Formula, Space group, Case, Functional, Result
orthorhombic Na3La2B3O9, Amm2, -, DFT (r2SCAN), density 4.09 g/cm³; energy above competing phases -2 meV/atom; cohesive energy 6.11 eV/atom
triclinic Co5Fe5Mo2Y, P-1, -, DFT (r2SCAN), density 8.23 g/cm³; energy above competing phases 181 meV/atom; cohesive energy 4.78 eV/atom; states at Fermi level 0.82 per eV per atom
Ba3CdCr4(PO4)8, P1, -, r²SCAN+U, density 3.96 g/cm³; energy above competing phases 37 meV/atom
monoclinic Hf4BaN6, C2/m, -, DFT (r2SCAN), density 9.35 g/cm³; energy above competing phases -13 meV/atom; cohesive energy 6.89 eV/atom
tetragonal ZnHgMg2S4, I-4, -, DFT (r2SCAN), density 4.08 g/cm³; energy above competing phases 32 meV/atom; cohesive energy 3.25 eV/atom
triclinic Nb16Bi15ErO64, P1, -, DFT (r2SCAN), density 7.37 g/cm³; energy above competing phases 13 meV/atom
Pd17In4Se4, I4/m, -, DFT (r2SCAN), density 10.23 g/cm³; energy above competing phases 22 meV/atom; cohesive energy 4.00 eV/atom; states at Fermi level 0.50 per eV per atom
orthorhombic GaIn2TlTe4, I222, -, r²SCAN+rVV10, density 6.71 g/cm³; energy above competing phases 46 meV/atom; cohesive energy 2.99 eV/atom
tetragonal Al8Cu4Ba, I4/mmm, -, r²SCAN+rVV10, density 4.88 g/cm³; energy above competing phases 54 meV/atom; cohesive energy 3.96 eV/atom; states at Fermi level 0.23 per eV per atom
hexagonal Al3ReY2, P63/mmc, -, DFT (r2SCAN), density 6.31 g/cm³; energy above competing phases -8 meV/atom; cohesive energy 4.93 eV/atom; states at Fermi level 0.39 per eV per atom
triclinic Zn24Ca7GeO32, P1, no spin, B3LYP, density 4.68 g/cm³
orthorhombic Pd3Ru3Ta2, Pmmm, -, DFT (r2SCAN), density 13.84 g/cm³; energy above competing phases 52 meV/atom; cohesive energy 6.21 eV/atom; states at Fermi level 0.61 per eV per atom
monoclinic Rh3Fe4, C2/m, -, DFT (r2SCAN), density 9.60 g/cm³; energy above competing phases 103 meV/atom; cohesive energy 5.12 eV/atom; states at Fermi level 0.59 per eV per atom
mu-Fe6Nb7, -, -, r²SCAN+rVV10, density 8.45 g/cm³; energy above competing phases 10 meV/atom; cohesive energy 5.94 eV/atom; states at Fermi level 0.73 per eV per atom
2H-copper scandium oxide, -, -, DFT (r2SCAN), density 4.59 g/cm³; energy above competing phases 12 meV/atom; cohesive energy 5.99 eV/atom
cubic WZr3N6, Ia-3, -, DFT (r2SCAN), density 7.20 g/cm³; energy above competing phases 26 meV/atom; cohesive energy 6.76 eV/atom
Fe3Co7, C2/m, -, DFT (r2SCAN), density 8.57 g/cm³; energy above competing phases 17 meV/atom; cohesive energy 4.82 eV/atom; states at Fermi level 0.71 per eV per atom
triclinic Ir6TiSc17O36, P1, -, DFT (r2SCAN), density 6.02 g/cm³; energy above competing phases 103 meV/atom; cohesive energy 6.63 eV/atom
rhombohedral BiSrBaSbO6, R3, -, r²SCAN+rVV10, density 7.13 g/cm³; energy above competing phases 17 meV/atom; cohesive energy 4.93 eV/atom
tetragonal ordered AuCd0.5Zn0.5, P4/mmm, -, DFT (r2SCAN), density 13.81 g/cm³; energy above competing phases 0 meV/atom; cohesive energy 2.57 eV/atom; states at Fermi level 0.23 per eV per atom
orthorhombic AlCuPd3, Cmcm, -, DFT (r2SCAN), density 9.84 g/cm³; energy above competing phases 3 meV/atom; cohesive energy 4.52 eV/atom; states at Fermi level 0.27 per eV per atom
rhombohedral Sn3As2Te2S4, R-3m, -, r²SCAN+rVV10, density 5.42 g/cm³; energy above competing phases 87 meV/atom; cohesive energy 3.33 eV/atom
monoclinic BiAgO2, P21/m, -, vdW-DF3-opt2, density 8.10 g/cm³; energy above competing phases 13 meV/atom
triclinic Al8C32AsN15H32Br24, P1, -, r²SCAN+D4, density 2.66 g/cm³; energy above competing phases 219 meV/atom